With r2SCAN+rVV10, we obtain for SiNF (space group Pmn21) a Vzz at the F nucleus of 11.0 ×10²¹ V/m² and an asymmetry parameter η of the F EFG tensor of 0.09.
With HSE06, we obtain for Pb₂P₂S₆ (space group P2₁/c) a theoretical Eg^dir of 3.16 eV, a theoretical electronic band gap Eg with SOC included of 2.66 eV and a theoretical lowest direct energy gap with spin–orbit effects of 2.82 eV. Experiment gives it a band gap of 2.57 eV and a band gap of 2.46 eV (monoclinic).
Calculations on LaSn2Bi3 (space group Pmc21) with r2SCAN+rVV10 yield an average partial charge on lanthanum by Bader partitioning of 1.41 e, an average partial charge on tin by Bader partitioning of 0.09 e and an average partial charge on bismuth by Bader partitioning of -0.53 e.
Calculations on the 193Ir Mössbauer spectrum of La2Ru3Ir (space group R-3m) with r2SCAN yield an Ir isomer shift relative to Ir metal of 1.55 mm/s.
Calculations on Sr₂SnBi₄ (space group I4/mmm) with r2SCAN+rVV10 yield a Sr-4d N(EF) per eV per Sr atom of 0.25, a Sn-5s N(EF) per eV per Sn atom of 0.042, a Sn-5p N(EF) per eV per Sn atom of 0.69, a Bi-6s N(EF) per eV per Bi atom of 0.037 and a Bi-6p N(EF) per eV per Bi atom of 0.41.
Calculations on Ag2HgSiS4 (space group Pmn21) with r2SCAN yield an electron effective mass for density of states calculations of 0.21 m_0, an effective conduction band density of states (300 K) of 2.4e+18 cm⁻³, a splitting between the lowest and second-lowest conduction bands of 0.79 eV, a mh* of 0.99 m_0, a density-of-states mass md* for holes of 1.1 m_0 and an effective density of states at the valence band edge at 300 K of 2.9e+19 cm⁻³.
Calculations on Ti₆Sb₂N (space group P3̄m1) with r2SCAN yield a Ti-3d N(EF) per eV per Ti atom of 1.23, a Sb-5s N(EF) per eV per Sb atom of 0.022, a Sb-5p N(EF) per eV per Sb atom of 0.16 and a N-2p N(EF) per eV per N atom of 0.11.
With r2SCAN, we obtain for Y₂Au₃Sn₂ (space group R3̄m) an electronic density of states N(EF) with SO coupling of 0.35 per eV per atom.
With r2SCAN, we obtain for Li₄PtCrO₆ (space group C2) a cohesive energy per atom with spin-orbit coupling (SOC) of 4.53 eV/atom.
With r2SCAN+rVV10, we obtain for KAg5Cl8 (space group P-1) a n(K 3p) per atom summed over filled states of 6.0, a VBM-referenced center of mass of the occupied K 3p partial DOS of -13.03 eV, a n(Ag 4d) per atom summed over filled states of 9.7, a VBM-referenced center of mass of the occupied Ag 4d partial DOS of -2.62 eV, a n(Cl 3p) per atom summed over filled states of 5.5 and a VBM-referenced center of mass of the occupied Cl 3p partial DOS of -2.87 eV.
Calculations on WMnB (space group Pmma) with r2SCAN yield an electronic density of states N(EF) with SO coupling of 0.45 per eV per atom and a cohesive energy per atom with spin-orbit coupling (SOC) of 5.97 eV/atom.
With r2SCAN+rVV10, we obtain for C₆H₁₈MgN₄O₁₂S₂ (space group P1̄) an E_f of -0.82 eV/atom.